crystal	symmetry	system	method	calculated electronic band gap [eV]	observed
Sn6O	P-31m	-	rev-vdW-DF2	0.0	-
AuLi₂AsTe₄	P-42m, tetragonal	(110) biaxial strain, ε = -2.4%	DFT-PBEsol	0.0	-
InAl2N3	P3m1	-4.5% biaxial strain in the (0001) plane	GW (G₀W₀@PBE)	1.8	-
InSbSe2Te	R3m	-	HSE06@PBE	0.5	-
Fe₂PtNi	Cmmm, orthorhombic	-	DFT-PBEsol	0.0	-
zinc-blende gallium antimonide	F-43m, cubic	-	DFT-HSE06	0.3	band gap = 0.67 eV (298 K)
FeB-type MnB	Pnma	+2% uniaxial strain along [100], other dimensions held	DFT-PBE	0.0	unstrained MnB (Pnma): band gap = 0 eV (a metal, no gap)
wurtzite zinc selenide	P6₃mc, hexagonal	-	DFT-PBE	1.4	band gap = 2.8 eV (wurtzite, 0 K, direct)